compound; symmetry; system; functional; remark; p-projected spin magnetization within the atom's PAW sphere [electrons]
ordered Hf0.5Zr0.5O2; Pc; Fe substitutional on Hf, polar orthorhombic phase, Hf and Zr in alternate (001) planes, charge +1, spin 5/2, about C1 symmetry, nucleus: O with 2 Hf at 2.02 to 2.21 Å and 1 Zr at 2.16 Å, 4.0 Å from the atom with the most spin; HSE06; a lower, rearranged state exists; 0.065
monoclinic HfO2; P21/c; vanadium (V, which isn't a vacancy) on Hf's site, charge +2, spin 1/2, about C1 symmetry, nucleus: O with 3 Hf at 2.05 to 2.14 Å, 2.55 Å from the atom with the most spin; HSE06; a lower, rearranged state exists; 0.099
monoclinic ZrO2; P21/c; Ga on Zr's site next to a vacancy of O, charge 0, spin 1/2, on the O site with 3 Zr at a mean 2.09 Å, about C1 symmetry, nucleus: O with 3 Zr at 2.06 to 2.17 Å, 4.58 Å from the atom with the most spin; HSE06; this charge is never the stable one; 0.020
MgO (magnesia); Fm-3m; Rh substitutional on Mg, charge 0, spin 1/2, about D4h symmetry, nucleus: O with 5 Mg at 2.09 to 2.13 Å and 1 Rh at 2.12 Å, 2.12 Å from the atom with the most spin, mean of 4 alike; HSE06; -; 0.004
alpha-Al2O3; R-3c; C on O's site next to La on Al's site, charge -1, spin 1/2, about C1 symmetry, nucleus: O with 4 Al at 1.85 to 1.95 Å, 2.67 Å from the atom with the most spin; HSE06; -; 0.016
alpha-quartz silicon dioxide; -; pair made of a Hf substitutional on Si and a S substitutional on O, charge -1, spin 1/2, about C1 symmetry, nucleus: O with 1 Si at 1.59 Å and 1 Hf at 1.94 Å, 1.94 Å from the atom with the most spin; HSE06; this charge is never the stable one; 0.004